Q: What does r²SCAN+rVV10 with HSE06 band edges give for the Na2PtO2(001)/InSb(110) heterointerface?
A: The VBO (Na2PtO2 − InSb) is -1.20 eV and the CBO (Na2PtO2 − InSb) is 1.90 eV.

Q: What does r²SCAN+rVV10 with HSE06 band edges give for the SrSnO3(001)/InP(110) heterointerface?
A: The VBO (SrSnO3 − InP) is -2.49 eV and the CBO (SrSnO3 − InP) is -0.293 eV.

Q: What does r²SCAN+rVV10 with HSE06 band edges give for the Cu2ZnGeSe4(101)/HfSe2(0001) heterointerface?
A: The VBO (Cu2ZnGeSe4 − HfSe2) is 0.158 eV and the CBO (Cu2ZnGeSe4 − HfSe2) is -0.0459 eV.

Q: What does r²SCAN+rVV10 with HSE06 band edges give for the TaON(100)/Gd2Ti2O7(100) heterointerface (remark: 4f levels left out)?
A: The VBO (TaON − Gd2Ti2O7) is 2.51 eV and the CBO (TaON − Gd2Ti2O7) is 1.09 eV.

Q: What does r²SCAN+rVV10 with HSE06 band edges give for the TiS2(0001)/AlGaAs2(001) [zincblende (100)] heterointerface?
A: The VBO (TiS2 − AlGaAs2) is -0.0881 eV and the CBO (TiS2 − AlGaAs2) is -1.22 eV.

Task: estimate the r²SCAN+rVV10 with HSE06 band edges result for the tetragonal HfO2(001)/TeO3(01-12) heterointerface.
Answer: VBO (HfO2 − TeO3) 1.19 eV and CBO (HfO2 − TeO3) 4.35 eV

Q: What does r²SCAN+rVV10 with HSE06 band edges give for the Na2PtO2(001)/tetragonal BaTiO3(110) heterointerface?
A: The VBO (Na2PtO2 − BaTiO3) is 1.97 eV and the CBO (Na2PtO2 − BaTiO3) is 1.87 eV.

Q: What does r²SCAN+rVV10 with HSE06 band edges give for the ZnSnO3(11-20)/cubic GaN(110) heterointerface?
A: The VBO (ZnSnO3 − GaN) is -1.03 eV and the CBO (ZnSnO3 − GaN) is -0.885 eV.

Task: estimate the r²SCAN+rVV10 with HSE06 band edges result for the CuScO2(11-20)/Si(100) heterointerface, lattice match 3.
Answer: VBO (CuScO2 − Si) -1.88 eV and CBO (CuScO2 − Si) 0.653 eV

Task: estimate the r²SCAN+rVV10 with HSE06 band edges result for the RuS2(100)/ZnGa2O4(100) heterointerface.
Answer: VBO (RuS2 − ZnGa2O4) 1.84 eV and CBO (RuS2 − ZnGa2O4) -0.826 eV

Q: What does r²SCAN+rVV10 with HSE06 band edges give for the AgGaS2(101)/GaAs(110) heterointerface?
A: The VBO (AgGaS2 − GaAs) is -0.922 eV and the CBO (AgGaS2 − GaAs) is 0.0430 eV.

Task: estimate the r²SCAN+rVV10 with HSE06 band edges result for the SrSnO3(101)/SrTiO3(100) heterointerface, lattice match 3.
Answer: VBO (SrSnO3 − SrTiO3) -0.513 eV and CBO (SrSnO3 − SrTiO3) -0.275 eV

Task: estimate the r²SCAN+rVV10 with HSE06 band edges result for the BaZrO3(100)/tetragonal GeO2(100) heterointerface.
Answer: VBO (BaZrO3 − GeO2) 1.37 eV and CBO (BaZrO3 − GeO2) 2.30 eV

Task: estimate the r²SCAN+rVV10 with HSE06 band edges result for the Gd2O3(110)/GdGaO3(100) heterointerface (remark: 4f levels left out).
Answer: VBO (Gd2O3 − GdGaO3) 0.632 eV and CBO (Gd2O3 − GdGaO3) 0.201 eV

Q: What does r²SCAN+rVV10 with HSE06 band edges give for the CdTe(110)/K3AuO(110) heterointerface?
A: The VBO (CdTe − K3AuO) is -1.16 eV and the CBO (CdTe − K3AuO) is -1.27 eV.

Task: estimate the r²SCAN+rVV10 with HSE06 band edges result for Pa-3 MgTe2(100) on P4/mmm K2PdCl4(001).
Answer: VBO (MgTe2 − K2PdCl4) 0.646 eV and CBO (MgTe2 − K2PdCl4) -0.659 eV